1. non-crystalline In–Ga–Zn oxide with [In]:[Ga]:[Zn] = 2:2:1, O atom (bonded to 1 In, 2 Ga and 1 Zn; 2.34 Å from the defect) at interstitial H (charge -1; as H on metal; nearest metals Ga at 1.7 Å, Zn at 1.8 Å, Zn at 2.7 Å, Ga at 3.0 Å and Ga at 3.1 Å): r2SCAN (remark: such values missed their lab check; a learned potential made the glass; usually not the lowest form at this charge) ¹⁷O quadrupolar coupling constant C_Q -2.09 MHz, η<sub>Q</sub> 0.06
2. amorphous Ga-Zn oxide (Ga:Zn = 5:1), O atom (bonded to 2 Ga and 1 Zn; 2.60 Å from the defect) at an O vacancy holding one H (charge -1; as H on metal; the missing O was bonded to 3 Ga; nearest metals Ga at 1.5 Å, Ga at 1.7 Å, Ga at 2.1 Å, Ga at 3.2 Å and Ga at 3.4 Å): r2SCAN (remark: such values missed their lab check; a learned potential made the glass; metals trap two of the electrons, and in HSE06 such forms are almost never as stable as charge +1) ¹⁷O quadrupolar coupling constant C_Q 5.33 MHz, η<sub>Q</sub> 0.31
3. InGaZnO<sub>4</sub> (amorphous), O atom (bonded to 2 In, 1 Ga and 1 Zn at 1.86 to 2.51 Å), quenched sample no. 4, free of defects: HSE06 on r2SCAN geometries (remark: such values missed their lab check; a learned potential made the glass) ¹⁷O quadrupolar coupling constant C_Q -3.02 MHz
4. non-crystalline In–Ga–Zn oxide with [In]:[Ga]:[Zn] = 5:1:6, O atom (bonded to 1 In and 3 Zn; 3.37 Å from the defect) at interstitial H (charge -1; as a hydroxyl; nearest metals In at 2.6 Å, In at 2.7 Å, In at 2.7 Å, Zn at 2.8 Å and Ga at 2.9 Å): r2SCAN (remark: such values missed their lab check; a learned potential made the glass; metals trap two of the electrons, and in HSE06 such forms are almost never as stable as charge +1; includes a lasting rearrangement of the glass) ¹⁷O quadrupolar coupling constant C_Q -1.49 MHz, η<sub>Q</sub> 0.69
5. a-In-Ga-O (cation ratio In:Ga = 3:1), O atom (bonded to 3 In; 3.70 Å from the defect) at interstitial H (charge -1; as H on metal; nearest metals In at 1.8 Å, In at 2.0 Å, Ga at 2.4 Å, In at 2.9 Å and In at 3.5 Å): HSE06 on r2SCAN geometries (remark: such values missed their lab check; a learned potential made the glass; usually not the lowest form at this charge; includes a lasting rearrangement of the glass) ¹⁷O quadrupolar coupling constant C_Q 6.34 MHz
6. amorphous In-Ga-Zn oxide (In:Ga:Zn = 3:1:2), O atom (bonded to 4 In at 2.09 to 2.19 Å), defect-free, quenched sample 4: r2SCAN with semicore states (remark: such values missed their lab check; a learned potential made the glass) ¹⁷O quadrupolar coupling constant C_Q 2.26 MHz
7. a-In-Zn-O (cation ratio In:Zn = 2:1), O atom (bonded to 3 In and 1 Zn at 2.05 to 2.28 Å), quenched sample no. 1, free of defects: LAK on r2SCAN geometries (remark: such values missed their lab check; a learned potential made the glass) ¹⁷O quadrupolar coupling constant C_Q -3.36 MHz
8. non-crystalline In–Ga–Zn oxide with [In]:[Ga]:[Zn] = 3:2:1, O atom (bonded to 2 In and 1 Ga; 3.44 Å from the defect) at interstitial H (charge -1; as a hydroxyl; nearest metals In at 2.6 Å, In at 2.7 Å, In at 2.9 Å, In at 2.9 Å and Ga at 3.2 Å): r2SCAN (remark: such values missed their lab check; a learned potential made the glass; it may ionize in a larger cell; metals trap two of the electrons, and in HSE06 such forms are almost never as stable as charge +1) ¹⁷O quadrupolar coupling constant C_Q 4.77 MHz, η<sub>Q</sub> 0.21
9. non-crystalline In–Ga–Zn oxide with [In]:[Ga]:[Zn] = 1:1:2, O atom (bonded to 2 In and 1 Zn; 3.12 Å from the defect) at an O vacancy holding two H (charge +2; as one H on metal and a hydroxyl; the missing O was bonded to 2 In and 2 Zn; nearest metals Zn at 1.8 Å, In at 2.1 Å, In at 2.4 Å, Zn at 3.0 Å and Ga at 3.4 Å): HSE06 on r2SCAN geometries (remark: such values missed their lab check; a learned potential made the glass) ¹⁷O quadrupolar coupling constant C_Q 5.88 MHz
10. non-crystalline In–Ga–Zn oxide with [In]:[Ga]:[Zn] = 4:1:1, O atom (bonded to 4 In; 2.92 Å from the defect) at an O vacancy holding one H (charge -1; as H on metal; the missing O was bonded to 3 In and 1 Zn; nearest metals Ga at 1.7 Å, In at 1.7 Å, In at 2.5 Å, In at 2.9 Å and Zn at 3.2 Å): HSE06 on r2SCAN geometries (remark: such values missed their lab check; a learned potential made the glass; metals trap two of the electrons, and in HSE06 such forms are almost never as stable as charge +1) ¹⁷O quadrupolar coupling constant C_Q 1.95 MHz
11. a-In-Zn-O (cation ratio In:Zn = 1:1), O atom (bonded to 1 In and 3 Zn; 2.91 Å from the defect) at an O vacancy holding one H (charge +1; as H on metal; the missing O was bonded to 3 In and 1 Zn; nearest metals Zn at 1.9 Å, In at 2.2 Å, In at 2.6 Å, In at 2.7 Å and Zn at 2.7 Å): LAK on r2SCAN geometries (remark: such values missed their lab check; a learned potential made the glass) ¹⁷O quadrupolar coupling constant C_Q 1.38 MHz
12. non-crystalline In–Ga–Zn oxide with [In]:[Ga]:[Zn] = 4:2:3, O atom (neighbours Ga at 1.84 Å (which has 3 O), Zn at 1.90 Å (4 O), In at 2.14 Å (5 O); 2.23 Å from the defect) at an O vacancy holding two H (charge 0; as two H on metals; the missing O was bonded to 2 In and 2 Ga; nearest metals Ga at 1.7 Å, Ga at 2.2 Å, In at 2.4 Å, In at 2.4 Å and Zn at 3.6 Å): r2SCAN (remark: such values missed their lab check; a learned potential made the glass) ¹⁷O quadrupolar coupling constant C_Q 5.49 MHz, η<sub>Q</sub> 0.13
13. amorphous In-Ga-Zn oxide (In:Ga:Zn = 2:1:1), O atom (bonded to 1 In, 1 Ga and 1 Zn; 2.86 Å from the defect) at an O vacancy (charge 0; the missing O was bonded to 1 In, 1 Ga and 1 Zn; nearest metals Zn at 1.5 Å, Ga at 1.7 Å, In at 2.1 Å, Ga at 2.9 Å and Zn at 3.5 Å): LAK on r2SCAN geometries (remark: such values missed their lab check; a learned potential made the glass) ¹⁷O quadrupolar coupling constant C_Q 4.31 MHz
14. a-In-Ga-O (cation ratio In:Ga = 1:1), O atom (bonded to 4 In at 2.19 to 2.38 Å), quenched sample no. 3, free of defects: HSE06 on r2SCAN geometries (remark: such values missed their lab check; a learned potential made the glass) ¹⁷O quadrupolar coupling constant C_Q -1.57 MHz
15. non-crystalline In–Ga–Zn oxide with [In]:[Ga]:[Zn] = 1:2:1, O atom (bonded to 2 In, 1 Ga and 1 Zn; 2.88 Å from the defect) at an O vacancy holding one H (charge -1; as H on metal; the missing O was bonded to 1 Ga and 3 Zn; nearest metals Zn at 1.7 Å, Zn at 1.8 Å, Zn at 2.3 Å, Ga at 2.8 Å and In at 3.5 Å): LAK on r2SCAN geometries (remark: such values missed their lab check; a learned potential made the glass; metals trap two of the electrons, and in HSE06 such forms are almost never as stable as charge +1; the sign means little, as η is near 1) ¹⁷O quadrupolar coupling constant C_Q -2.39 MHz
16. amorphous In-Zn oxide (In:Zn = 1:3), O atom (bonded to 3 In and 2 Zn; to 2 In and 2 Zn without the defect; 3.72 Å from the defect) at an O vacancy holding one H (charge -1; as H on metal; the missing O was bonded to 3 In and 1 Zn; nearest metals In at 1.7 Å, Zn at 2.0 Å, Zn at 2.2 Å, Zn at 2.7 Å and Zn at 3.0 Å): HSE06 on r2SCAN geometries (remark: such values missed their lab check; a learned potential made the glass; it may ionize in a larger cell; metals trap two of the electrons, and in HSE06 such forms are almost never as stable as charge +1) ¹⁷O quadrupolar coupling constant C_Q -1.44 MHz